shorted MIM capacitor with Rh(110) electrodes and a tetragonal (P42/nmc) ZrO₂(100) dielectric, 8 cation planes thick, clamped to the polar phase's lattice, pseudocubic indices, fourfold axis in the plane along the polar phase's long axis, fcc Rh strained to fit the film, abrupt single-domain model
functional: r²SCAN+rVV10
remark: not checked against measurements
out-of-plane electric field in the film (magnitude): 0.0 MV/cm

α-cristobalite SiO₂(101) with a single-silanol density of 4.9 nm⁻², band of the Ga-O stretch of O bonded to Ga and Hf (mixed with the bend of OH bonded to Hf; the lower in wavenumber of 2 such; 2 modes per cell) at the reacting site after the step Hf-O-H* + GaMe3 → Hf-O-GaMe2* + CH4 (earlier: HfCl4 binds at O-H and loses Cl as HCl, then H2O replaces the grafted group's Cl with OH, releasing HCl (three times)), 1.6 nm² cell
functional: DFT-PBEsol
remark: not checked against measurements; the product may have lower forms; less sure, as it couples to atoms that were held; rough, from few k-points
infrared intensity (per cell, summed over both in-plane directions): 350 km/mol

H₃PO₄-assisted aqueous reaction of H2O with the ring cluster SiF₂NH(SiH₂NH) (a model of silicon nitride) that breaks the Si–N bond of SiF₂-NH, 3 further explicit waters, etchant at 1 mol/L, associative path
functional: ωB97M-V/C-PCM//B3LYP-D4
remark: this method missed its lab check
Gibbs energy of the reactant complex relative to the separated reactants (25 °C): 28.1 kJ/mol
Gibbs energy of the first transition state relative to the separated reactants (Si-O forms, 25 °C): 31.6 kJ/mol
Gibbs energy of the first intermediate relative to the separated reactants (adduct, 25 °C): 20.7 kJ/mol
Gibbs energy of the second transition state relative to the separated reactants (3 H transfers, 25 °C): 50.0 kJ/mol
Gibbs energy of the second intermediate relative to the separated reactants (adduct, 25 °C): -60.7 kJ/mol
Gibbs energy of the third transition state relative to the separated reactants (Si-O forms, 25 °C): -26.3 kJ/mol

hydroxylated α-Al2O3(0001), with 15.3 bridging OH per nm², band of the torsion of CH3 bonded to Si (mixed with the skeletal bend at OH bonded to two Al; 3 modes per cell) at the reacting site before the step O-SiMe3* + ZnEt2 → O-ZnEt* + SiMe3Et (earlier: SiMe3(NMe2) binds at O-H and loses NMe2 as HNMe2), 1.4 nm² cell
functional: rev-vdW-DF2
remark: such values missed their lab check in r2SCAN+rVV10; less sure, as it couples to atoms that were held
harmonic wavenumber (intensity-weighted mean): 323 cm-1

GaAs(110) surface carrying 0.7 adsorbed oxygen atoms per nm², with no adsorbates beforehand, 1.35 nm² cell
functional: RPBE//r²SCAN+rVV10
remark: a rebuilt layer, which a real surface needn't reach; r2SCAN+rVV10 missed its lab check on level shifts
shift of the vacuum level from the unmodified surface (against the potential deep in the slab): -0.02 eV

Co substituting for Al at the Σ5 (310)[001] symmetric tilt grain boundary in θ-CuAl2, 1.1 solute atoms per nm²
functional: r²SCAN + Landauer transport
remark: this method missed its lab check on pure metals' clean boundaries; may include another fault beside the boundary; may not be converged
specific resistance added to the clean boundary's: 0.129 fΩ m²
specific resistance: 0.631 fΩ m²
mean electron reflection probability: 36.9 %
Landauer conductance per area: 0.5843 ×10¹⁵ S/m²

amorphous In-Ga oxide (In:Ga = 1:1), In atom (bonded to 5 O; 3.78 Å from the defect) at an O vacancy holding one H (charge +1; as H on metal; the missing O was bonded to 3 Ga; nearest metals Ga at 1.7 Å, Ga at 2.0 Å, Ga at 2.3 Å, Ga at 3.3 Å and In at 3.5 Å)
functional: DFT-r2SCAN
remark: such values missed their lab check, which had only other elements; a learned potential made the glass
quadrupole coupling C_Q of ¹¹⁵In: -160 MHz
field-gradient asymmetry η: 0.41

SiO₂ (amorphous, Si:OH = 6:1, model formula Si₃₆O₇₅H₆), reaction Si-O + H2S → Si-SH + H-O of one molecule with one Si-O bond, at one 1.61 Å bond picked as typical, with the attacked Si bonded to 4 O, and the leaving O to 2 Si at an angle of 150° to the bond, in the product
functional: r²SCAN+rVV10
remark: the glass is a bond-switching model
Bader charge of the attacked Si: 3.12 e
Bader charge of the leaving O: -1.47 e
Bader charge of the molecule's S: -0.68 e
Bader charge of the transferred H: 0.66 e